Computed values

We ran r2SCAN on HSE06 geometries on La on Hf's site next to Nb on Hf's site in monoclinic HfO2 [P21/c] (charge +2, spin 1, about C1 symmetry, nucleus: O with 3 Hf at 2.13 to 2.16 Å, 1 O at 2.36 Å and 1 La at 2.37 Å, 2.36 Å from the atom with the most spin) and found that its integrated spin magnetization in the atom's Voronoi volume is 0.072 electrons.